{"formula": "PbPo", "sg": "Fm-3m", "case": "holes", "xc": "HSE06 + spin-orbit coupling", "thermoelectric power (TEP) at 900 K with doping of 1e+18 per cubic centimetre [μV K⁻¹]": 41, "thermoelectric power (TEP) at 900 K with doping of 1e+19 per cubic centimetre [μV K⁻¹]": 47, "thermoelectric power (TEP) at 900 K with doping of 1e+20 per cubic centimetre [μV K⁻¹]": 93, "thermoelectric power (TEP) at 900 K with doping of 1e+21 per cubic centimetre [μV K⁻¹]": 86}
{"formula": "spinel cadmium aluminum sulfide", "case": "electrons", "xc": "r2SCAN + spin-orbit coupling", "thermoelectric power (TEP) at 900 K with doping of 1e+18 per cubic centimetre [μV K⁻¹]": -647, "thermoelectric power (TEP) at 900 K with doping of 1e+19 per cubic centimetre [μV K⁻¹]": -450, "thermoelectric power (TEP) at 900 K with doping of 1e+20 per cubic centimetre [μV K⁻¹]": -258, "thermoelectric power (TEP) at 900 K with doping of 1e+21 per cubic centimetre [μV K⁻¹]": -101}